Computed values

TiV2Ru (space group F-43m) was studied in mBEEF, where its enthalpy of formation equals -0.33 eV per atom.
TiCu3LiSe4 (space group P-43m, no. 215) was studied in HSE, where its enthalpy of formation equals -0.88 eV per atom.
aluminum arsenide (AlAs) (space group P42/mnm, no. 136) was studied in r²SCAN, where its enthalpy of formation equals -0.56 eV per atom. In the lab, AlAs (F-43m) shows a formation enthalpy of -28 kcal/mol.
SnHg2GeP4 (space group I-4, no. 82) was studied in PBEsol+D3(BJ), where its enthalpy of formation equals 0.05 eV per atom.
Within LDA, Sn3Mn4Mg4Ge (space group I4mm, no. 107) (remark: doubtful: it includes the strain energy of another functional's geometry) is found to have an enthalpy of formation of 0.12 eV per atom.
Within r2SCAN+D3(BJ)+SOC, chalcopyrite zinc tin arsenide is found to have an enthalpy of formation of -0.25 eV per atom. When it is measured, the formation enthalpy is -58.6 kJ/mol.
Within GGA-PBEsol, GaInMg6Sr (space group P4mm, no. 99) is found to have an enthalpy of formation of -0.17 eV per atom.
Li2RbP (space group R-3m, no. 166) was studied in PBEsol+D3(BJ), where its enthalpy of formation equals -0.57 eV per atom.